Calculated properties

We ran r²SCAN on the (110) surface of PrAlSi (I41md) and found that its surface energy is 1.20 J/m². When cubic CuZn₃Po₄(100) surface (P4̄3m, cubic) is calculated with r2SCAN+rVV10, the surface energy is 0.50 J/m².